DFT results

We ran r²SCAN+rVV10 on r²SCAN geometries on an excess Ir atom in non-crystalline La2Hf2O7 (EF = E_CBM − Eg/2) (remark: not checked against measurements; a learned potential made the glass) and found that its most stable charge state is 1 e.

We ran rev-vdW-DF2 on the elementary step HCOOH(ad) → HCOO(ad) + H(ad) on acac-modified Mo(321) (ligand density 1.8 nm⁻²) (1.67 nm² cell, acac: acetylacetonate) (remark: this method missed its lab check on clean surfaces' barriers; the layer has a lower arrangement that the search missed; any barrier to entering the layer is left out) and found that its energy of the transition state relative to the gas-phase reactant is -1.31 eV.

When an O atom (of a hydroxyl; neighbours Ga at 1.85 Å (which has 4 O), In at 2.35 Å (6 O), In at 2.49 Å (6 O); H at 1.013 Å; 1.01 Å from the defect) at interstitial H (charge +1; as a hydroxyl; nearest metals Ga at 2.4 Å, In at 2.8 Å, Ga at 2.8 Å, In at 3.0 Å and Ga at 3.1 Å) in amorphous In-Ga mixed oxide with a molar In-to-Ga ratio of 1:2 is calculated with HSE06 on r²SCAN geometries (remark: such values missed their lab check; a learned potential made the glass), the quadrupole coupling C_Q of ¹⁷O is -4.60 MHz and the field-gradient asymmetry η is 0.51.

We ran PBEsol on HSE06 geometries on a Mn substitutional on Ga in InGaZnO4 (P2/m) (Ga and Zn ordered in rows, charge -1, spin 5/2, about Cs symmetry, nucleus: O with 1 Mn at 2.08 Å and 3 In at 2.15 to 2.18 Å, 2.08 Å from the atom with the most spin) and found that its isotropic ¹⁷O hyperfine coupling a is -8.08 MHz, its axial ¹⁷O hyperfine coupling b (A∥ = a + 2b) is -0.57 MHz, its quadrupole coupling eQVzz/h of ¹⁷O is 0.81 MHz and its net spin on the atom (in its Voronoi cell) is 0.068 electrons.

When a Si substitutional on Mo in Mo2C (Pbcn) is calculated with optB86b-vdW on r²SCAN geometries (remark: not checked against measurements), the solution energy (against bulk Si and bulk Mo) is 1.90 eV.

When Pd/RuAl(110) (single adatom, bare surface) is calculated with transition-state theory on rev-vdW-DF2 (remark: the same calculation in r2SCAN+rVV10 missed its lab check on barriers), the rate per path of hopping in the easiest direction (25 °C) is 58000 s⁻¹, the rate per path of hopping in the easiest direction (100 °C) is 1.9e+06 s⁻¹, the rate per path of hopping in the easiest direction (250 °C) is 1.1e+08 s⁻¹ and the rate per path of hopping in the easiest direction (400 °C) is 9.8e+08 s⁻¹.

We ran r²SCAN molecular dynamics on the recoil ejection of SiO3 from the surface of β-Si3N4(10-10) surface, modified from bare by replacing 2 N with 3 O (3.0 nm⁻²) (outward kick normal to the surface on all of SiO3 including shared ligands, 1 Si-N and 3 O-Si bonds to the surface, Si 1.04 Å below the highest atom, A = 1.32 nm², T = 0 K) (remark: not checked against measurements; a weaker kick sends it skimming sideways, and might free it in the end; the threshold for a recoil of one of its atoms alone could be quite different) and found that its threshold recoil energy is 25.9 eV and its ratio of the threshold recoil energy to the frozen-atom removal energy is 1.43.

When Mg substituting for Ga near the a-HfO2/a-InGa3Zn2O8 interface (0.5 Å from interface 2 in a-InGa3Zn2O8, coordinated by 4 O) is calculated with HISS (remark: one site in one model; involves a charge at which the stack's own anions bond to each other; the same calculation in HSE06 missed its lab check), the transition level above valence band of amorphous InGa3Zn2O8 (+1/-1) is 1.95 eV.

We ran PBEsol on r²SCAN geometries on substitutional Ga on the Zn site at the (111) intrinsic stacking fault in ZnS (F-43m) (defect charge of +1) (remark: not checked against measurements) and found that its segregation energy (on the site nearest the fault plane, negative if bound, from the side of the polar fault on which the guest's energy is lower) is 0.006 eV and its segregation energy (on the lowest site near the fault, negative if bound, from the side of the polar fault on which the guest's energy is lower) is -0.004 eV.

When a HfSe2 monolayer on a polar single-layer CuBiP2Se6 substrate (√3×√3 overlayer rotated by 30° on a 1×1 polar layer strained to match it, the polar layer's out-of-plane polarization pointing into HfSe2, which sits on the side holding the Cu) is calculated with rev-vdW-DF2 (remark: not checked against measurements), the electrostatic potential step (vacuum above minus below) is 0.203 V.

We ran LAK on r²SCAN geometries on an O atom (bonded to 4 In; 3.07 Å from the defect) at an O vacancy (charge 0; the missing O was bonded to 4 In; nearest metals In at 1.9 Å, In at 2.3 Å, In at 2.5 Å, In at 2.7 Å and Zn at 3.1 Å) in amorphous In-Zn mixed oxide with a molar In-to-Zn ratio of 5:1 (remark: such values missed their lab check; a learned potential made the glass; it may ionize in a larger cell) and found that its quadrupole coupling C_Q of ¹⁷O is 2.59 MHz.

We ran r²SCAN molecular dynamics on the recoil ejection of SiF(OH) from the surface of (101) face of α-cristobalite SiO2 carrying 4.9 F per nm² and then 0.6 added HF per nm² (SiF(OH) launched outward along the surface normal with 17.18 eV, all its atoms at one velocity, 2 Si-O surface bonds, Si 1.47 Å below the highest atom, 1.63 nm² cell at 0 K, single run, the outgoing fragment being the kicked atoms with any ligands still hanging on, minus any that broke away) and found that its greatest force pulling the departing fragment back is 9.54 eV/Å and its rise of the departing fragment at the greatest force is 1.00 Å.